Simulation summary

With transition-state theory on r2SCAN+rVV10 (no better than guessing on published processes), we obtain for the initial uptake of (ethylcyclopentadienyl)(pyrrolyl)ruthenium with no inhibitor on clean Mo(110) surface versus an a-SiO2 surface with 4.1 OH groups per nm² (precursor at 10 Pa) (remark: this method missed its lab check on sticking probabilities; first steps on ideal surfaces, not a film's selectivity; one patch of a glass that a learned potential made; the limits are for a further step that takes 1 s or no time; the slab has a lower form; this approach missed its lab check on selectivity; uptake on Mo(110) may be too high; uptake on SiO2 is rough) a minimum log10 ratio of the uptake rate on Mo(110) to that on SiO2 at 150 °C of 0.0 and an upper limit of log10 of the uptake rate on Mo(110) over that on SiO2 at 150 °C of 7.1. With rev-vdW-DF2//r2SCAN+rVV10, we obtain for the reaction O-H* + RuO4 → O-RuO3(OH)* at a full inhibitor layer of butyltrihydroxysilane (bound by Si(nBu)(OH)3 + H* → SiC4H11O2* + H2O; 2.8 per nm²), less one molecule per cell, on amorphous SiO2 with 4.1×10¹⁴ OH/cm² (1.45 nm² cell) (remark: not checked against measurements; one patch of a glass that a learned potential made; the slab has a lower form) a transition-state energy relative to the separated reactants of 0.75 eV, a barrier height measured from the adsorbed state of 1.27 eV, a change in transition-state energy due to the inhibitor (inhibited − uninhibited, most favorable site on each) of 0.04 eV and a reaction energy with the products still adsorbed, referenced to the separated reactants of 0.47 eV. Calculations on Mo(CO)6 adsorbed on a full inhibitor layer of iodoethane (bound by EtI + H* → C2H5* + HI; 4.5 per nm²) on amorphous Al2O3 with 7.2 OH per nm² (1.11 nm² cell) with r2SCAN+rVV10 (remark: not checked against measurements; one patch of a glass that a learned potential made; the slab has a lower form) yield a ΔE_ads for the molecularly adsorbed state (negative = stable) of -0.63 eV. With hybrid DFT (HSE06), we obtain for Lu5Pt3 [P63/mcm] (r2SCAN structure) a ballistic-limit conductance per cross-sectional area, current crossing the (0001) plane of 0.532 ×10¹⁵ S/m², a ballistic-limit conductance per cross-sectional area, current crossing the (10-10) plane of 0.353 ×10¹⁵ S/m², a ballistic-limit conductance per cross-sectional area, current crossing the (11-20) plane of 0.357 ×10¹⁵ S/m² and a ballistic-limit conductance per cross-sectional area, current crossing the (10-11) plane of 0.470 ×10¹⁵ S/m². Calculations on gaseous Mo(MeCp)(NO)⁺ (doublet, cation of: (methylcyclopentadienyl)(nitrosyl)molybdenum) with ωB97X-D3(BJ) yield a Hirshfeld partial charge on molybdenum of 0.74 e, a Hirshfeld charge q(MeCp) of 0.35 e, a Hirshfeld charge on the nitrosyl ligand of -0.09 e, a Hirshfeld spin density on Mo of 1.60, a Hirshfeld spin population on the MeCp ligand of 0.12 and a Hirshfeld spin population on the nitrosyl ligand of -0.72. Calculations on SrTiO3 in its perovskite form ((111) film clamped to the lattice of SrNbO3, space group Cc, pseudocubic axes a ≤ b ≤ c) with PBEsol on r2SCAN+rVV10 geometries (remark: not checked against measurements) yield a mean Z*aa(O) of -2.92 e, an average O Born charge Z* parallel to b of -2.98 e and a mean Z*cc(O) of -2.99 e. Calculations on the reaction CH3CCH2* + O* → CH3CCH* + OH* on W(110) with harmonic transition-state theory on rev-vdW-DF2 (remark: this method missed its lab check on barriers; a lower path, on which other bonds change too, may exist) yield a log10 k_fwd (s⁻¹ per site, unit coverages) at 200 °C of 0.2, a log10 k_fwd (s⁻¹ per site, unit coverages) at 300 °C of 2.5, a log10 k_fwd (s⁻¹ per site, unit coverages) at 400 °C of 4.1 and a base-10 logarithm of the per-site reverse rate constant in s⁻¹ at 300 °C and unit coverages of 1.8. With rev-vdW-DF2, we obtain for Al(CH3)3Cl adsorbed on Rh(111) (remark: a pose with a barely broken bond is lower; some starts fell apart, so it may be short-lived) a total net Bader charge summed over the adsorbate atoms of -0.17 e, a work-function difference between the surface with and without the adsorbate, one adsorbate per 1.01 nm² of -0.69 eV and a highest harmonic vibrational frequency of the adsorbate of 3017 cm-1. With r2SCAN + T-matrix and Boltzmann transport, we obtain for the Mo_{i} defect in ZB gallium arsenide (neutral) (remark: this method missed its lab check) a lattice heat conductivity for 1 × 10¹⁷ defects per cubic centimetre at 300 K of 42.5 W/(m K), a phonon heat conductivity for 1 × 10¹⁸ defects per cubic centimetre at 300 K of 41.8 W/(m K), a lattice heat conductivity for 1 × 10¹⁹ defects per cubic centimeter at 300 K of 36.8 W/(m K), a phononic thermal conductivity at 300 K with 1 × 10²⁰ defects per cubic centimeter of 21.6 W/(m K) and a 300 K lattice thermal conductivity at a defect density of 1E21 cm-3 of 8.85 W/(m K). With HSE06 on r2SCAN+rVV10 geometries, we obtain for HfO2:La,Ti (P21/c monoclinic), La on 12.5% and Ti on 6.25% of cation sites, compensating vacancies on 3.12% of O sites (stress-free, one quasi-random Hf26La4Ti2O62 cell) (remark: not checked against measurements; the polar phase is strongly distorted) an energy difference from the polar Pca2_1 phase, E − E(Pca2_1) of -21.7 meV per formula unit. With optB88-vdW//rev-vdW-DF2, we obtain for SiBr2Cl2(a) → SiBrCl2(a) + Br(a) on the Si-terminated (112) face of the tetragonal polymorph of MoSi2 (remark: not checked against measurements) a reaction energy E_rxn, non-interacting separate adsorbates of -1.56 eV. Calculations on Au on Zr's site in amorphous Ni50Zr50 (mean over sites) with RPBE on r2SCAN geometries (remark: not checked against measurements; a learned potential made the glass; only 2 sites gave a value) yield a substitutional defect formation energy (bulk Au and bulk Zr reservoirs) of -0.38 eV. Calculations on the aqueous oxidation of the Ga-As bond of Ga(OH)2(H2O)-AsH2 (a cluster model of GaAs) by H2O2 (no further explicit waters, etchant at 1 mol/L, multistep oxidation) with DLPNO-CCSD(T)/CBS//B3LYP-D4 plus ωB97M-V/SMD solvation (remark: this method missed its lab check; B3LYP-D4 and ωB97M-V disagree, so the saddle may be misplaced; the metal has fewer neighbors than in many solids, so may react far more easily than its film; the metal may hold too few waters; ωB97M-V's barriers on metals are below measured ones) yield an overall free-energy barrier ΔG‡ (25 °C, largest climb from the reactants or any earlier minimum) of 121.2 kJ/mol and a log10 of the Eyring rate constant per bond (s⁻¹) at 25 °C and 1 M etchant of -8.4. Calculations on dissociative electron capture by gaseous BiCl3 to give BiCl2⁻ and atomic chlorine with ωB97M-V//ωB97X-D3(BJ) (remark: not checked against measurements) yield a thermochemical threshold at 0 K of 0.66 eV. With DFT (PBEsol), we obtain for Al:HfO2 in the antipolar Pbca phase, 6.25 cation% Al, with compensating V_O on 1.56% of O sites (clamped to the polar phase's (111) plane at +3% biaxial strain, in its own lowest orientation, one quasi-random Hf30Al2O63 cell) (remark: not checked against measurements) a shortest pseudocubic lattice parameter of 5.059 Å, an intermediate pseudocubic lattice parameter of 5.069 Å and a longest pseudocubic lattice parameter of 5.260 Å. With DFT (r2SCAN), we obtain for an In atom (bonded to 5 O; 3.77 Å from the defect) at an O vacancy (charge +2; the missing O was bonded to 2 In, 1 Ga and 1 Zn; nearest metals Zn at 2.2 Å, In at 2.5 Å, In at 2.6 Å, Ga at 3.0 Å and Ga at 3.3 Å) in underdense amorphous InGaZnO4 of density 5.53 g/cm³ (remark: not checked against measurements; a learned potential made the glass; includes a lasting rearrangement of the glass; without the cell's charged background, about 0.2 eV higher per unit of positive charge; with the core hole its sign may differ) an initial-state chemical shift of the In 1s binding energy from its mean in the defect-free film of -0.12 eV and an In 1s BE shift (initial state only, same atom, defective minus pristine) of -0.18 eV.